indium aluminum oxide (In₅Al₇O₁₈) [Cm] was studied in HSE06, where its Young's modulus calculated with HSE06 equals 202 GPa, its shear modulus (HSE06) equals 78 GPa and its bulk modulus of elasticity equals 167 GPa. radium thorium oxide (Ra₂ThO₄) [Pbam] was studied in HSE06, where its Young's modulus calculated with HSE06 equals 95 GPa, its elastic shear modulus equals 36 GPa, its bulk modulus of elasticity equals 88 GPa, its minimum shear modulus equals 22.3 GPa and its κ_min equals 0.6 W/mK. Within HSE06, AgMn(SeO₄)₂ [P1̄] is found to have a Young's modulus calculated with HSE06 of 45 GPa, an elastic shear modulus of 17.9 GPa, a K_HSE06 of 31 GPa and a polycrystalline Poisson's ratio of 0.261. Within HSE06, strontium nickel oxide (SrNi₄O₈) [R3̄m] is found to have a Young's modulus calculated with HSE06 of 142 GPa, a shear modulus (HSE06) of 56 GPa, a K_HSE06 of 105 GPa and a specific Young's modulus of 31.3 GPa cm³/g. BaCu3O4 [Cmmm] was studied in HSE06, where its Young's modulus calculated with HSE06 equals 111 GPa, its shear modulus (HSE06) equals 43 GPa and its bulk modulus of elasticity equals 87 GPa. Within HSE06, Al₆TeO₁₂ [R3̄] is found to have a Young's modulus calculated with HSE06 of 410 GPa, a shear modulus (HSE06) of 167 GPa and a bulk modulus of elasticity of 251 GPa. Within HSE06, alpha-BiTaO₄ is found to have a Young's modulus calculated with HSE06 of 128 GPa, a shear modulus (HSE06) of 50 GPa, a K_HSE06 of 102 GPa and a longitudinal acoustic impedance ρv_L of 39.0 MRayl. nickel cobalt oxide (Ni₃CoO₄) [I4/mmm] was studied in HSE06, where its Young's modulus calculated with HSE06 equals 257 GPa, its shear modulus (HSE06) equals 100 GPa and its bulk modulus of elasticity equals 206 GPa. MnSiO₄ [I4₁md] was studied in HSE06, where its Young's modulus calculated with HSE06 equals 442 GPa, its shear modulus (HSE06) equals 178 GPa and its bulk modulus of elasticity equals 283 GPa. Within HSE06, MnAl(AsO₄)₂ [C2] is found to have a Young's modulus calculated with HSE06 of 49 GPa, an elastic shear modulus of 23.5 GPa, a K_HSE06 of 18 GPa and a polycrystalline Poisson's ratio of 0.054. W₁₀O₃N₁₅ [Cm] was studied in HSE06, where its Young's modulus calculated with HSE06 equals 476 GPa and its shear modulus (HSE06) equals 195 GPa. Within HSE06, NiCm₂HfAs₂F₄ [P3m1] is found to have a Young's modulus calculated with HSE06 of 134 GPa, a shear modulus (HSE06) of 51 GPa, a K_HSE06 of 116 GPa and a longitudinal acoustic impedance ρv_L of 42.9 MRayl.